Cu2Ni2Mo3O12 in C2/c was studied in r2SCAN+U, where its volumetric mass density equals 4.28 g/cm³ and its energy relative to competing phases equals 53 meV atom⁻¹. Co2RhPt in P4/mmm was studied in r²SCAN, where its volume equals 13 Å3/atom. The (041) surface plane of (CO2)(TeF6)2 in C2/m was studied in r2SCAN+rVV10, where its E_surf equals 0.1 J m-2. Os5Ga2Si6 in I4122 was studied in r2SCAN+rVV10, where its volumetric mass density equals 11.53 g/cm³ and its atomization energy per atom equals 6.40 eV per atom. PbBiAlTiO6 in P4/m was studied in GGA-PBEsol, where its calculated band gap equals 1.8 eV. Mg2Ni12P7 in P-6 was studied in r²SCAN, where its modulus of rigidity equals 45 GPa and its Young's modulus E equals 125 GPa. Within r²SCAN, CaAgZnAs2 in P3m1 is found to have an incompressibility of 63 GPa. Within r²SCAN, Co8Al in I4/mmm is found to have a modulus of rigidity of 92 GPa and a Young's modulus E of 239 GPa. AgIn31P31I in R3m was studied in r2SCAN+rVV10, where its magnetic moment per atom equals 0.0 μ_B/atom. Within r²SCAN, Ca6Au2Si9 in Fmm2 is found to have an incompressibility of 67 GPa. Within a search for surface states (r2SCAN), CdSiP2 in Pna21 (remark: may differ on a face or cut of like energy) is found to have a calculated extension of empty surface states into the gap from the conduction band edge of 0.27 eV, a calculated extent of occupied surface states into the band gap of 0.00 eV and a calculated portion of the bandgap spanned by surface states of 0.27 eV. The (001) surface of PaOBr3 in C2/m was studied in r2SCAN+rVV10, where its E_surf equals 0.1 J m-2. Li6Sr2PbO6 in R-3 was studied in r²SCAN, where its incompressibility equals 85 GPa. Ca2ScSbN4 in P2/c was studied in derived from HSE06, and from the study of doping limits (r2SCAN+rVV10, against HSE06's band edges), where its energy difference between the n-type and p-type doping limits equals 0.45 eV. Within DD-r2SCANH with spin-orbit coupling, Os4ZnAl6Si in P2_1 is found to have a calculated band gap of 0.9 eV. The (110) surface plane of Li2NiAl in F-43m (spin-unpolarized) was studied in r²SCAN, where its E_surf equals 1.1 J m-2. K2ThRu4Si2P2 in I4/mmm was studied in r2SCAN+rVV10, where its magnetic moment per atom equals 0.0 μ_B/atom. Within r²SCAN, Pt6SnTe in I4mm is found to have a modulus of rigidity of 32 GPa and a Young's modulus E of 92 GPa. Within r2SCAN+rVV10, LiAsTeO6 in P-31c is found to have a modulus of rigidity of 47 GPa and a Young's modulus E of 119 GPa. Ba2LuZrHO5 in Pmc2_1 was studied in HISS, where its calculated Eg (HISS) equals 5.26 eV and its calculated smallest vertical gap relative to the band gap Eg, both from HISS equals 0.17 eV. Within HSE, GeNb2Mo2S8 in Imm2 is found to have a calculated band gap of 0.4 eV. The (10-11) surface plane of hexagonal divanadium nitride was studied in r²SCAN, where its E_surf equals 3.0 J m-2. Within r²SCAN, MgSc6C2O6 in Fmmm is found to have a volume of 12 Å3/atom. Mg6B14O25(PO4)Cl in F23 was studied in r²SCAN, where its incompressibility equals 148 GPa.